RhCd2 [P4/mmm, #123]
functional: r2SCAN+rVV10
formation energy: -0.16 eV/atom

ZnHfO3 [R-3, #148]
functional: SevenNet-l3i5 (machine-learned potential)
formation energy: -2.60 eV/atom

Ca6AgAuSn4 [I4/mmm, #139]
functional: LDA
remark: doubtful: it includes the strain energy of another functional's geometry
formation energy: -0.71 eV/atom

Ca2LaFeO6 [Fm-3m, #225]
functional: r²SCAN
remark: not the ground state
formation energy: -2.44 eV/atom

Sr2AuO2Br [R-3m, #166]
functional: BEEF-vdW
formation energy: -2.17 eV/atom

TeSe5 [C2, #5]
functional: LDA
formation energy: 0.00 eV/atom

BaSnS2 [P21/m, #11]
functional: r²SCAN
formation energy: -1.43 eV/atom

Sn2Ge3Se2Te3 [Cm, #8]
functional: r²SCAN
formation energy: -0.15 eV/atom

Zr4PbGe [Imma, #74]
functional: rSCAN
remark: doubtful: it includes the strain energy of another functional's geometry
formation energy: -0.48 eV/atom

Sn5SSe2Te2 [R3m, #160]
functional: LDA
formation energy: -0.34 eV/atom

BAlIn2N3P [Amm2, #38]
functional: r²SCAN
formation energy: -0.36 eV/atom

AlSb [F-43m]
functional: TM
formation energy: -0.04 eV/atom
experimental value: formation enthalpy = -50.2 kJ/mol (zincblende, 300 K)

Cu8SeO3 [F-43m]
functional: MACE-MPA-0+D3(BJ) (machine-learned potential)
formation energy: -0.14 eV/atom

barium metatantalate [P4/mmm, #123]
functional: HSE06
remark: doubtful: it includes the strain energy of another functional's geometry
formation energy: -3.06 eV/atom

HfZrMoAu [P4mm]
functional: r²SCAN
formation energy: -0.38 eV/atom

YCd2BiO6 [R3]
functional: PBEsol
formation energy: -1.68 eV/atom